Calculated properties

PbSi2C2Sn [P3m1], -0.75% biaxial strain in the (0001) plane by rev-vdW-DF2 => density of states N(E) averaged over approximately EF ± 0.2 eV 0.285 states/eV per atom, E_strain 2.089 meV atom⁻¹, mean biaxial stress (tension positive) -2.662 GPa
ordered AlAs0.5Sb0.5 [R3m, rhombohedral], +2% isotropic strain within the (11-20) plane by TPSS => cell volume per atom 27 Å³/atom
Nb3O8Ti [Immm, orthorhombic], (001) plane strained biaxially by -3%, remaining dimensions unchanged by DFT (r2SCAN) => density of states N(E) averaged over approximately EF ± 0.4 eV 0.276 states/eV per atom, E_strain 45.58 meV atom⁻¹, mean biaxial stress (tension positive) -22.54 GPa
O6Sn3Ti [P4/mmm, tetragonal] by DFT (PBEsol) => cell volume per atom 13 Å³/atom
FeMo2O18V6 [C2, monoclinic] by PBE+U => heat of formation -2.2 eV atom⁻¹
CoNiPtRu [Pmmm, orthorhombic], in the unit cell of FeCoPtNi by rev-vdW-DF2 => magnetization M 0.5 μ_B/atom
ordered CdS0.25Se0.25Te0.5 [Pm, monoclinic] by PET-MAD-S 1.6 (machine-learned potential) => polycrystalline shear modulus in the Voigt-Reuss-Hill approximation 12.90 GPa, aggregate Young's modulus Y (VRH) 35.25 GPa
Hf2TiN3 [C2/m], -1% uniaxial strain along [001] by DFT (PBEsol) => longest Ti bond length in the first coordination shell 2.278 angstrom, average Poisson strain 0.267 %
N3NbTa2 [R32, rhombohedral] by rev-vdW-DF2 => heat of formation -1.3 eV atom⁻¹
NbCd [Pmma] by DFT (r2SCAN) => cell volume per atom 19 Å³/atom
Ge2W [P6_222, hexagonal] by DFT (r2SCAN) => cell volume per atom 15 Å³/atom
SnTe [Cmcm, orthorhombic], -1.5% uniaxial deformation along [100] by DFT (LDA) => density of states N(E) averaged over approximately EF ± 0.2 eV 0.035 states/eV per atom